Relaxed structures from a DFT study of the reaction O-Ni(acac)* + H2O + H2O → O-Ni(OH)* + Hacac + H2O (co-reactant's ligand exchange; following O-H* + Ni(acac)2 → O-Ni(acac)* + Hacac; the grafted Ni is bonded to one O and one OH of the surface) on α-cristobalite SiO2(101) with 4.9 single silanols per nm²

They can include metastable forms and reference structures, such as a clean host or a free molecule. Learned potentials proposed many of the starting structures, and made any amorphous part.

A slab (H16NiO65Si32), relaxed in r2SCAN+rVV10 with the first 40 atoms held:
114
Lattice="12.8567 0 0 -2.0524 12.6918 0 0 0 25" pbc="T T F"
H 7.08 2.814 6
H 3.353 5.987 6
H -0.375 9.16 6
H 8.755 12.333 6
H 1.73 0.184 6.474
H 10.859 3.357 6.474
H 7.132 6.53 6.474
H 3.405 9.703 6.474
O 5.86 1.102 7.332
O 2.133 4.275 7.332
O 11.262 7.448 7.332
O 7.535 10.621 7.332
Si 6.589 2.542 7.355
Si 2.862 5.715 7.355
Si -0.866 8.888 7.355
Si 8.264 12.061 7.355
Si 2.254 0.294 7.843
O 9.266 0.518 7.774
Si 11.383 3.467 7.843
O 5.539 3.691 7.774
Si 7.656 6.64 7.843
O 1.812 6.864 7.774
Si 3.929 9.813 7.843
O 10.942 10.037 7.774
O 0 2.816 7.898
O 9.129 5.989 7.898
O 5.402 9.162 7.898
O 1.675 12.335 7.898
Si 5.232 0.017 8.345
O 2.383 1.84 8.29
Si 1.505 3.19 8.345
O 11.512 5.013 8.29
Si 10.634 6.363 8.345
O 7.785 8.186 8.29
Si 6.907 9.536 8.345
O 4.058 11.358 8.29
O 7.806 2.577 8.414
O 4.078 5.75 8.414
O 0.351 8.923 8.414
O 9.48 12.096 8.414
Si 9.112 1.726 8.835
O 10.409 2.681 8.863
Si 5.375 4.894 8.863
O 6.681 5.844 8.862
Si 1.643 8.061 8.852
O 2.952 9.014 8.865
Si 10.776 11.238 8.85
O -0.774 12.189 8.862
O 1.541 3.835 9.82
O 10.641 7.017 9.819
O 6.955 10.123 9.847
O 5.308 0.586 9.871
O 8.947 1.145 10.329
O 1.384 7.467 10.328
O 10.526 10.684 10.342
O 5.172 4.351 10.373
O 0.082 2.151 11.201
O 9.132 5.41 11.232
O 1.7 11.601 11.167
Si 4.567 0.29 11.273
Si 0.873 3.565 11.257
Si 9.973 6.793 11.268
O 5.453 8.488 11.285
Si 6.298 9.86 11.291
O 3.625 1.542 11.628
O -0.152 4.754 11.611
O 8.994 8.022 11.629
O 5.338 11.142 11.587
Si 9.438 1.443 11.837
Si 5.632 4.54 11.921
Si 1.875 7.658 11.858
Si 11.035 10.884 11.865
O 3.348 7.03 12.013
O -0.383 10.193 12.03
O 7.113 3.928 12.127
O 10.872 0.788 12.151
O 9.54 3.006 12.178
O -1.649 12.448 12.241
O 1.981 9.216 12.25
Si 12.435 1.134 12.363
O 2.04 3.537 12.375
Si 8.651 4.349 12.362
O 5.713 6.092 12.363
O 11.141 6.744 12.38
Si 4.851 7.465 12.416
Si 1.142 10.602 12.354
O 5.671 0.16 12.528
O 7.402 9.892 12.466
Si 5.15 12.28 12.69
O 8.314 0.722 12.764
Si 3.354 2.675 12.76
O 4.61 3.686 12.848
Si -0.409 5.874 12.755
O 0.862 6.869 12.842
Si 8.782 9.104 12.822
O 9.981 10.18 12.856
O -0.191 1.837 13.815
O 8.833 4.974 13.845
O 1.336 11.344 13.766
O 4.983 8.152 13.863
Ni 3.115 11.344 14.113
H 3.175 0.971 14.206
H 0.707 1.791 14.171
O 3.01 1.923 14.162
H 9.733 5.102 14.17
O -0.765 5.151 14.167
O 5.023 11.635 14.22
H -0.455 4.248 14.299
O 8.714 8.433 14.284
H 4.259 8.691 14.283
H 8.121 7.691 14.429
H 5.53 10.852 14.474
O 3.259 9.827 15.045
H 2.373 9.481 15.208

A slab (H16NiO65Si32, net moment 2 μB), relaxed in r2SCAN+rVV10 with the first 40 atoms held:
114
Lattice="12.8567 0 0 -2.0524 12.6918 0 0 0 25" pbc="T T F"
H 7.08 2.814 6
H 3.353 5.987 6
H -0.375 9.16 6
H 8.755 12.333 6
H 1.73 0.184 6.474
H 10.859 3.357 6.474
H 7.132 6.53 6.474
H 3.405 9.703 6.474
O 5.86 1.102 7.332
O 2.133 4.275 7.332
O 11.262 7.448 7.332
O 7.535 10.621 7.332
Si 6.589 2.542 7.355
Si 2.862 5.715 7.355
Si -0.866 8.888 7.355
Si 8.264 12.061 7.355
Si 2.254 0.294 7.843
O 9.266 0.518 7.774
Si 11.383 3.467 7.843
O 5.539 3.691 7.774
Si 7.656 6.64 7.843
O 1.812 6.864 7.774
Si 3.929 9.813 7.843
O 10.942 10.037 7.774
O 0 2.816 7.898
O 9.129 5.989 7.898
O 5.402 9.162 7.898
O 1.675 12.335 7.898
Si 5.232 0.017 8.345
O 2.383 1.84 8.29
Si 1.505 3.19 8.345
O 11.512 5.013 8.29
Si 10.634 6.363 8.345
O 7.785 8.186 8.29
Si 6.907 9.536 8.345
O 4.058 11.358 8.29
O 7.806 2.577 8.414
O 4.078 5.75 8.414
O 0.351 8.923 8.414
O 9.48 12.096 8.414
Si 9.107 1.721 8.848
O 10.408 2.675 8.864
Si 5.375 4.89 8.853
O 6.678 5.845 8.864
Si 1.651 8.065 8.855
O 2.952 9.022 8.863
Si 10.78 11.239 8.852
O -0.774 12.194 8.863
O 5.274 0.66 9.823
O 1.538 3.841 9.819
O 10.628 7.001 9.829
O 6.911 10.165 9.831
O 8.928 1.139 10.346
O 5.165 4.29 10.337
O 1.471 7.493 10.355
O 10.587 10.677 10.353
Si 4.574 0.408 11.246
O 0.071 2.195 11.227
O 1.748 11.685 11.208
Si 0.865 3.607 11.261
O 9.171 5.394 11.303
Si 9.977 6.799 11.292
O 5.474 8.522 11.31
Si 6.273 9.924 11.289
O 3.561 1.617 11.574
O -0.142 4.819 11.596
O 8.989 8.029 11.637
O 5.252 11.147 11.622
Si 9.428 1.391 11.865
Si 5.657 4.498 11.867
Si 1.946 7.706 11.891
Si 11.085 10.899 11.88
O 10.885 0.763 12.134
O 7.125 3.863 12.076
O -0.308 10.267 12.105
O 9.533 2.955 12.219
O 5.783 6.062 12.219
O 3.411 7.087 12.152
O -1.632 12.47 12.238
O 2.063 9.275 12.264
O 5.734 0.425 12.39
Si 12.433 1.147 12.365
O 2.023 3.604 12.392
Si 8.647 4.302 12.385
O 11.162 6.798 12.392
Si 4.968 7.439 12.422
O 7.437 9.992 12.403
Si 1.232 10.664 12.373
Si 3.338 2.728 12.736
Si 5.046 12.328 12.692
O 8.365 0.612 12.822
O 4.613 3.716 12.831
Si -0.379 5.933 12.753
O 0.889 6.937 12.844
Si 8.774 9.151 12.796
O 10.036 10.157 12.854
O -0.204 1.832 13.829
O 1.528 11.355 13.803
O 8.746 4.887 13.889
O 5.331 7.982 13.893
O 3.004 1.961 14.136
H 3.283 1.038 14.196
H 0.701 1.802 14.169
O -0.689 5.204 14.171
H 9.61 5.158 14.219
O 4.749 11.654 14.194
H -0.433 4.28 14.264
O 8.591 8.503 14.263
H 7.747 8.065 14.425
H 4.737 8.518 14.478
H 5.458 11.144 14.606
Ni 2.969 10.836 14.744
O 3.876 9.479 15.505
H 3.366 8.905 16.086

A slab (H16NiO65Si32), relaxed in r2SCAN+rVV10 with the first 40 atoms held:
114
Lattice="12.8567 0 0 -2.0524 12.6918 0 0 0 25" pbc="T T F"
H 7.08 2.814 6
H 3.353 5.987 6
H -0.375 9.16 6
H 8.755 12.333 6
H 1.73 0.184 6.474
H 10.859 3.357 6.474
H 7.132 6.53 6.474
H 3.405 9.703 6.474
O 5.86 1.102 7.332
O 2.133 4.275 7.332
O 11.262 7.448 7.332
O 7.535 10.621 7.332
Si 6.589 2.542 7.355
Si 2.862 5.715 7.355
Si -0.866 8.888 7.355
Si 8.264 12.061 7.355
Si 2.254 0.294 7.843
O 9.266 0.518 7.774
Si 11.383 3.467 7.843
O 5.539 3.691 7.774
Si 7.656 6.64 7.843
O 1.812 6.864 7.774
Si 3.929 9.813 7.843
O 10.942 10.037 7.774
O 0 2.816 7.898
O 9.129 5.989 7.898
O 5.402 9.162 7.898
O 1.675 12.335 7.898
Si 5.232 0.017 8.345
O 2.383 1.84 8.29
Si 1.505 3.19 8.345
O 11.512 5.013 8.29
Si 10.634 6.363 8.345
O 7.785 8.186 8.29
Si 6.907 9.536 8.345
O 4.058 11.358 8.29
O 7.806 2.577 8.414
O 4.078 5.75 8.414
O 0.351 8.923 8.414
O 9.48 12.096 8.414
Si 9.111 1.725 8.838
O 10.408 2.681 8.864
Si 5.375 4.891 8.859
O 6.679 5.845 8.864
Si 1.649 8.066 8.864
O 2.956 9.017 8.861
Si 10.772 11.236 8.852
O -0.776 12.187 8.864
O 1.518 3.822 9.827
O 10.657 7.01 9.819
O 6.931 10.156 9.835
O 5.31 0.606 9.858
O 8.937 1.148 10.333
O 10.491 10.671 10.336
O 5.176 4.311 10.355
O 1.455 7.531 10.376
O 1.679 11.608 11.105
Si 4.528 0.307 11.235
O 0.041 2.161 11.238
O 9.132 5.382 11.203
Si 9.963 6.772 11.249
Si 0.849 3.568 11.269
O 5.463 8.486 11.251
Si 6.269 9.885 11.273
O 3.575 1.558 11.563
O -0.155 4.783 11.614
O 8.963 7.992 11.58
O 5.275 11.123 11.612
Si 9.398 1.422 11.856
Si 5.618 4.499 11.906
Si 1.88 7.755 11.931
Si 10.996 10.861 11.863
O -0.409 10.201 12.003
O 7.109 3.927 12.148
O 10.832 0.775 12.18
O 9.515 2.986 12.211
O 3.359 7.162 12.186
O -1.715 12.424 12.242
O 5.69 6.061 12.303
Si 12.396 1.123 12.387
O 2.02 3.546 12.382
Si 8.65 4.343 12.355
O 11.108 6.751 12.388
Si 4.916 7.474 12.413
O 1.943 9.308 12.353
O 7.397 9.928 12.425
Si 1.091 10.693 12.351
O 5.62 0.191 12.496
Si 3.323 2.651 12.741
Si 5.08 12.267 12.713
O 8.261 0.699 12.761
O 4.594 3.652 12.832
Si -0.416 5.908 12.753
O 0.837 6.919 12.846
Si 8.728 9.071 12.767
O 9.968 10.099 12.854
O 1.174 11.595 13.676
O -0.212 1.8 13.845
O 8.896 5.026 13.813
O 5.193 8.172 13.854
H 3.074 0.883 14.088
O 2.989 1.856 14.114
H 0.689 1.741 14.192
H 9.8 4.967 14.155
O -0.786 5.189 14.167
H 6.085 8.078 14.214
O 8.397 8.314 14.166
Ni 2.939 11.671 14.155
O 4.906 11.677 14.25
H 8.759 7.431 14.303
H -0.374 4.343 14.367
H 5.138 10.768 14.49
O 2.858 10.581 15.524
H 1.948 10.282 15.632

A slab (H16NiO65Si32, net moment 2 μB), relaxed in r2SCAN+rVV10 with the first 40 atoms held:
114
Lattice="12.8567 0 0 -2.0524 12.6918 0 0 0 25" pbc="T T F"
H 7.08 2.814 6
H 3.353 5.987 6
H -0.375 9.16 6
H 8.755 12.333 6
H 1.73 0.184 6.474
H 10.859 3.357 6.474
H 7.132 6.53 6.474
H 3.405 9.703 6.474
O 5.86 1.102 7.332
O 2.133 4.275 7.332
O 11.262 7.448 7.332
O 7.535 10.621 7.332
Si 6.589 2.542 7.355
Si 2.862 5.715 7.355
Si -0.866 8.888 7.355
Si 8.264 12.061 7.355
Si 2.254 0.294 7.843
O 9.266 0.518 7.774
Si 11.383 3.467 7.843
O 5.539 3.691 7.774
Si 7.656 6.64 7.843
O 1.812 6.864 7.774
Si 3.929 9.813 7.843
O 10.942 10.037 7.774
O 0 2.816 7.898
O 9.129 5.989 7.898
O 5.402 9.162 7.898
O 1.675 12.335 7.898
Si 5.232 0.017 8.345
O 2.383 1.84 8.29
Si 1.505 3.19 8.345
O 11.512 5.013 8.29
Si 10.634 6.363 8.345
O 7.785 8.186 8.29
Si 6.907 9.536 8.345
O 4.058 11.358 8.29
O 7.806 2.577 8.414
O 4.078 5.75 8.414
O 0.351 8.923 8.414
O 9.48 12.096 8.414
Si 9.107 1.721 8.849
O 10.408 2.676 8.865
Si 5.377 4.891 8.855
O 6.679 5.848 8.863
Si 1.648 8.064 8.854
O 2.954 9.017 8.864
Si 10.781 11.238 8.855
O -0.775 12.195 8.863
O 5.259 0.659 9.82
O 1.533 3.837 9.822
O 10.655 7.009 9.822
O 6.903 10.167 9.834
O 1.435 7.492 10.348
O 8.927 1.15 10.352
O 5.191 4.31 10.352
O 10.594 10.67 10.356
O 0.085 2.172 11.234
O 9.169 5.371 11.231
O 1.75 11.681 11.242
Si 4.569 0.409 11.251
Si 0.863 3.593 11.263
Si 9.976 6.776 11.26
O 5.47 8.526 11.304
Si 6.26 9.936 11.294
O 3.553 1.621 11.571
O -0.16 4.796 11.597
O 8.974 7.995 11.594
O 5.254 11.158 11.649
Si 9.421 1.39 11.875
Si 5.656 4.519 11.891
Si 1.919 7.699 11.881
Si 11.085 10.875 11.889
O 10.881 0.769 12.141
O 7.133 3.916 12.142
O 3.385 7.062 12.089
O -0.306 10.26 12.129
O 9.529 2.956 12.238
O 5.765 6.084 12.264
O 2.052 9.257 12.267
O -1.656 12.444 12.262
O 5.742 0.458 12.372
Si 12.433 1.134 12.376
O 2.02 3.608 12.396
Si 8.675 4.321 12.369
O 11.133 6.774 12.391
Si 4.917 7.453 12.398
O 7.434 9.976 12.406
Si 1.241 10.656 12.413
Si 3.335 2.728 12.735
Si -0.398 5.917 12.744
Si 5.033 12.34 12.723
O 8.363 0.618 12.835
O 4.61 3.718 12.834
O 0.868 6.916 12.836
Si 8.756 9.106 12.755
O 10.025 10.104 12.84
O -0.197 1.821 13.838
O 8.906 4.998 13.834
O 1.523 11.328 13.84
O 5.038 8.08 13.887
O 2.999 1.962 14.135
H 3.292 1.045 14.207
H 0.709 1.782 14.175
H 9.812 4.959 14.169
O -0.75 5.189 14.159
O 8.427 8.383 14.173
O 4.683 11.721 14.211
H -0.37 4.318 14.317
H 8.764 7.491 14.311
H 5.917 8.155 14.274
H 5.338 11.337 14.807
Ni 2.895 11.054 14.983
O 3.919 10.523 16.324
H 3.497 10.086 17.068

A slab (H16NiO65Si32, net moment 2 μB), relaxed in r2SCAN+rVV10 with the first 40 atoms held:
114
Lattice="12.8567 0 0 -2.0524 12.6918 0 0 0 25" pbc="T T F"
H 7.08 2.814 6
H 3.353 5.987 6
H -0.375 9.16 6
H 8.755 12.333 6
H 1.73 0.184 6.474
H 10.859 3.357 6.474
H 7.132 6.53 6.474
H 3.405 9.703 6.474
O 5.86 1.102 7.332
O 2.133 4.275 7.332
O 11.262 7.448 7.332
O 7.535 10.621 7.332
Si 6.589 2.542 7.355
Si 2.862 5.715 7.355
Si -0.866 8.888 7.355
Si 8.264 12.061 7.355
Si 2.254 0.294 7.843
O 9.266 0.518 7.774
Si 11.383 3.467 7.843
O 5.539 3.691 7.774
Si 7.656 6.64 7.843
O 1.812 6.864 7.774
Si 3.929 9.813 7.843
O 10.942 10.037 7.774
O 0 2.816 7.898
O 9.129 5.989 7.898
O 5.402 9.162 7.898
O 1.675 12.335 7.898
Si 5.232 0.017 8.345
O 2.383 1.84 8.29
Si 1.505 3.19 8.345
O 11.512 5.013 8.29
Si 10.634 6.363 8.345
O 7.785 8.186 8.29
Si 6.907 9.536 8.345
O 4.058 11.358 8.29
O 7.806 2.577 8.414
O 4.078 5.75 8.414
O 0.351 8.923 8.414
O 9.48 12.096 8.414
Si 9.107 1.718 8.853
O 10.407 2.675 8.866
Si 5.379 4.894 8.853
O 6.681 5.85 8.862
Si 1.65 8.063 8.85
O 2.951 9.021 8.863
Si 10.78 11.236 8.853
O -0.776 12.194 8.864
O 5.209 0.668 9.823
O 1.526 3.829 9.825
O 10.655 7.007 9.823
O 6.93 10.196 9.818
O 1.465 7.452 10.332
O 10.584 10.651 10.344
O 8.927 1.138 10.356
O 5.209 4.335 10.36
O 5.476 8.528 11.215
Si 4.557 0.464 11.283
O 0.088 2.177 11.266
Si 0.864 3.599 11.274
O 9.218 5.349 11.256
Si 9.996 6.769 11.27
Si 6.272 9.933 11.259
O 1.739 11.738 11.33
O -0.16 4.808 11.599
O 8.975 7.974 11.608
O 5.243 11.133 11.62
O 3.58 1.685 11.665
Si 9.431 1.354 11.882
Si 5.691 4.564 11.891
Si 1.952 7.694 11.858
Si 11.096 10.852 11.87
O 10.894 0.74 12.136
O 7.154 3.935 12.149
O 3.425 7.077 12.108
O -0.301 10.216 12.085
O 2.088 9.263 12.174
O -1.635 12.421 12.23
O 5.793 0.511 12.345
O 9.526 2.917 12.255
O 5.826 6.133 12.259
Si 12.449 1.106 12.384
O 2.016 3.642 12.405
Si 8.704 4.301 12.388
O 11.158 6.798 12.395
Si 4.959 7.49 12.356
O 7.429 9.962 12.386
Si 1.236 10.622 12.416
Si -0.373 5.938 12.743
Si 8.755 9.106 12.748
Si 5.03 12.312 12.691
O 8.378 0.562 12.843
Si 3.353 2.823 12.813
O 0.905 6.925 12.824
O 10.031 10.092 12.83
O 4.632 3.817 12.85
O 5.161 8.214 13.809
O -0.186 1.743 13.864
O 8.94 4.953 13.861
O 1.468 11.15 13.901
H 0.71 1.693 14.222
H 9.85 4.922 14.187
O -0.728 5.239 14.171
H 6.055 8.152 14.175
O 8.388 8.411 14.174
O 4.607 11.618 14.151
O 3.046 2.197 14.263
H 4.834 10.682 14.253
H -0.224 4.462 14.431
H 8.848 7.602 14.415
H 3.802 1.871 14.818
Ni 2.667 12.121 14.793
H 5.924 1.404 15.442
O 5.052 1.014 15.554

A slab (H16NiO65Si32, net moment 2 μB), relaxed in r2SCAN+rVV10 with the first 40 atoms held:
114
Lattice="12.8567 0 0 -2.0524 12.6918 0 0 0 25" pbc="T T F"
H 7.08 2.814 6
H 3.353 5.987 6
H -0.375 9.16 6
H 8.755 12.333 6
H 1.73 0.184 6.474
H 10.859 3.357 6.474
H 7.132 6.53 6.474
H 3.405 9.703 6.474
O 5.86 1.102 7.332
O 2.133 4.275 7.332
O 11.262 7.448 7.332
O 7.535 10.621 7.332
Si 6.589 2.542 7.355
Si 2.862 5.715 7.355
Si -0.866 8.888 7.355
Si 8.264 12.061 7.355
Si 2.254 0.294 7.843
O 9.266 0.518 7.774
Si 11.383 3.467 7.843
O 5.539 3.691 7.774
Si 7.656 6.64 7.843
O 1.812 6.864 7.774
Si 3.929 9.813 7.843
O 10.942 10.037 7.774
O 0 2.816 7.898
O 9.129 5.989 7.898
O 5.402 9.162 7.898
O 1.675 12.335 7.898
Si 5.232 0.017 8.345
O 2.383 1.84 8.29
Si 1.505 3.19 8.345
O 11.512 5.013 8.29
Si 10.634 6.363 8.345
O 7.785 8.186 8.29
Si 6.907 9.536 8.345
O 4.058 11.358 8.29
O 7.806 2.577 8.414
O 4.078 5.75 8.414
O 0.351 8.923 8.414
O 9.48 12.096 8.414
Si 9.107 1.721 8.848
O 10.408 2.676 8.864
Si 5.375 4.889 8.852
O 6.678 5.845 8.864
Si 1.652 8.065 8.855
O 2.953 9.023 8.863
Si 10.78 11.239 8.853
O -0.774 12.194 8.863
O 5.275 0.662 9.822
O 1.538 3.842 9.819
O 10.63 7.001 9.829
O 6.908 10.164 9.832
O 8.93 1.139 10.346
O 5.163 4.286 10.335
O 1.474 7.494 10.356
O 10.585 10.678 10.354
Si 4.574 0.411 11.245
O 0.071 2.196 11.226
O 1.749 11.686 11.206
Si 0.865 3.608 11.26
O 9.166 5.398 11.302
Si 9.977 6.8 11.292
O 5.471 8.527 11.319
Si 6.272 9.928 11.292
O 3.559 1.618 11.571
O -0.141 4.82 11.596
O 8.993 8.033 11.634
O 5.254 11.152 11.629
Si 9.428 1.395 11.865
Si 5.657 4.495 11.864
Si 1.947 7.707 11.892
Si 11.085 10.9 11.88
O 10.885 0.766 12.137
O 7.124 3.86 12.073
O -0.308 10.269 12.102
O 9.535 2.96 12.214
O 5.783 6.06 12.211
O 3.411 7.089 12.158
O -1.633 12.472 12.239
O 2.063 9.277 12.264
O 5.733 0.431 12.389
Si 12.434 1.149 12.366
O 2.023 3.604 12.392
Si 8.645 4.304 12.382
O 11.16 6.794 12.394
Si 4.969 7.437 12.425
O 7.44 9.995 12.403
Si 1.232 10.667 12.371
Si 3.338 2.727 12.734
Si 5.046 12.336 12.695
O 8.364 0.621 12.823
O 4.612 3.715 12.83
Si -0.378 5.933 12.754
O 0.886 6.94 12.844
Si 8.775 9.152 12.796
O 10.038 10.157 12.856
O -0.201 1.835 13.829
O 1.527 11.359 13.8
O 8.739 4.886 13.888
O 5.339 7.963 13.901
O 3.004 1.957 14.133
H 3.281 1.033 14.19
H 0.704 1.807 14.167
O -0.681 5.203 14.173
H 9.598 5.171 14.218
O 4.745 11.671 14.199
H -0.437 4.275 14.259
O 8.588 8.499 14.26
H 7.739 8.069 14.419
H 4.755 8.519 14.476
H 5.453 11.166 14.62
Ni 2.967 10.833 14.74
O 3.903 9.497 15.502
H 3.415 8.923 16.101
